[r2SCAN+rVV10] amorphous Ta0.6Ba0.4O1.9 (remark: a learned potential made the glass): mass density (ρ) = 6.715 g cm⁻³, elastic modulus = 58.169 GPa, average cation coordination = 6.395, mean bond distance = 2.360 Å, energy of formation ΔEf = -3.201 eV per atom
[r2SCAN+rVV10] amorphous Hf0.52Y0.48O1.76 (remark: a learned potential made the glass): mass density (ρ) = 7.499 g cm⁻³, elastic modulus = 132.699 GPa, average cation coordination = 6.445, mean bond distance = 2.207 Å, energy of formation ΔEf = -3.806 eV per atom
[r2SCAN+rVV10] amorphous Ge0.26Si0.39Te0.35 (remark: a learned potential made the glass): mass density (ρ) = 4.42 g cm⁻³
[r2SCAN+rVV10] amorphous La0.55Al0.4Ta0.05O1.55 (remark: a learned potential made the glass): mass density (ρ) = 5.37 g cm⁻³
[r2SCAN+rVV10] amorphous silicon aluminum barium strontium oxynitride (Al/(Si+Al+Ba+Sr) = 0.23, Ba/(Si+Al+Ba+Sr) = 0.23, Sr/(Si+Al+Ba+Sr) = 0.12, N/(N+O) = 0.44) (remark: a learned potential made the glass): mass density (ρ) = 3.94 g cm⁻³
[r²SCAN] amorphous Zr0.63Al0.22Cu0.15 (remark: a learned potential made the glass): mass density (ρ) = 6.08 g cm⁻³
[r2SCAN+rVV10] amorphous Ge0.22Te0.39Se0.39 (remark: a learned potential made the glass): mass density (ρ) = 4.82 g cm⁻³
[r2SCAN+rVV10] amorphous Si55Li33Y12 oxide (remark: a learned potential made the glass): mass density (ρ) = 2.76 g cm⁻³